Simulation summary

CuTe [P4/nmm]
functional: r2SCAN+rVV10
net magnetization: 0.0 μB per atom

NbO10P3 [P-1]
functional: r2SCAN
net magnetization: 0.0 μB per atom

SbSI [C2/m]
functional: r2SCAN+rVV10 with independent particles and r2SCAN+rVV10's gap
high-frequency dielectric constant ε_∞ in the independent-particle approximation: 10.24
spread of the absorption onset energy E_onset between polarisations: 0.20 eV
experiment: SbSI (phase not stated): electronic permittivity = 10 (along c, 295 K)

LiAs2PO7 [P21]
functional: r2SCAN
volume per atom: 14 A^3/atom

BaGaNaNi [Cmcm], wavelength: 633, thickness: 10
functional: PBEsol, from the optical spectrum
Drude plasma frequency: 2.75 eV

K2Na(BF4)3 [P-3c1]
functional: r2SCAN+rVV10
remark: without LO-TO splitting
highest optical phonon frequency at Γ: 1155 cm-1

Heusler CuRh2Sn [Fm-3m]
functional: linear response in PBEsol
electron-phonon coupling constant λ: 0.10

Hf4SiZn [P4/mcc]
functional: LDA
net magnetization: 0.0 μB per atom